SiC (P63mc), Mg on Si's site at the C core of the basal 30° Shockley partial, 4H polytype, Burgers vector 1/3⟨1-100⟩, line along ⟨11-20⟩, glide plane (0001), core structure: glide set, with its core atoms paired along the line, one defect per 12.3 Å of line; HSE06 on r²SCAN geometries (remark: the same calculation in r2SCAN missed its lab check in Si); binding energy to the dislocation (positive = attractive) for a mid-gap Fermi level, charge state -1 at the core and -2 in the bulk: 1.03 eV; E_b to the dislocation (q = 0, E_b > 0 attractive): 1.66 eV; E_b to the dislocation (q = -1, E_b > 0 attractive): 1.45 eV; E_b to the dislocation (q = -2, E_b > 0 attractive): 0.76 eV